First-principles data

CaPt2In7 in No. 139 by r²SCAN => imaginary part of the interband dielectric function at 3 eV 10, imaginary part of the interband dielectric function at 5 eV 5.6
Mg2ZrPt3 in No. 164 by r²SCAN => imaginary part of the interband dielectric function at 0.5 eV 121, imaginary part of the interband dielectric function at 0.75 eV 48, imaginary part of the interband dielectric function at 1 eV 24, imaginary part of the interband dielectric function at 1.25 eV 14, imaginary part of the interband dielectric function at 1.5 eV 11, imaginary part of the interband dielectric function at 2 eV 8.2
Y2NiAuAl6 in No. 99 by r²SCAN => imaginary part of the interband dielectric function at 0.5 eV 35, imaginary part of the interband dielectric function at 0.75 eV 53, imaginary part of the interband dielectric function at 1 eV 24, imaginary part of the interband dielectric function at 1.25 eV 23, imaginary part of the interband dielectric function at 1.5 eV 27, imaginary part of the interband dielectric function at 2 eV 23
CrFeAs in F-43m by r²SCAN => imaginary part of the interband dielectric function at 3 eV 17, imaginary part of the interband dielectric function at 5 eV 13
La5CS4 in No. 87 by r²SCAN => imaginary part of the interband dielectric function at 0.5 eV 12, imaginary part of the interband dielectric function at 0.75 eV 3.7, imaginary part of the interband dielectric function at 1 eV 1.5, imaginary part of the interband dielectric function at 1.25 eV 0.91, imaginary part of the interband dielectric function at 1.5 eV 1.7, imaginary part of the interband dielectric function at 2 eV 3.1
Cu3Ag in C2/m by r²SCAN => imaginary part of the interband dielectric function at 3 eV 6.2, imaginary part of the interband dielectric function at 5 eV 5.2
LaPt2Au3 in No. 44 by r²SCAN => imaginary part of the interband dielectric function at 3 eV 14, imaginary part of the interband dielectric function at 5 eV 8.9
Sr3Pt7B2 in R-3m by r²SCAN => imaginary part of the interband dielectric function at 3 eV 9.7, imaginary part of the interband dielectric function at 5 eV 5.8